{"compound": "TaCrSrBaO6", "space_group": "F-43m, cubic", "method": "r2SCAN", "remark": "not the ground state", "highest Γ-point phonon frequency of the simulation cell [cm-1]": 826.7, "maximum atom-resolved spin moment [Bohr magnetons]": 2.523, "excess enthalpy over a mechanical mixture of I4/m Sr2CrTaO6 and I4/m Ba2CrTaO6 [meV atom⁻¹]": 7.920}
{"compound": "AuPtIrMn", "space_group": "Pmmm, orthorhombic", "system": "on the lattice of TiIrPtAu", "method": "r2SCAN", "average DOS within approximately ±0.2 eV of the Fermi level [states/eV per atom]": 0.867, "average v_F [10⁵ m/s]": 3.777, "spin polarization near E_F [%]": 21.51, "maximum atom-resolved spin moment [Bohr magnetons]": 4.092}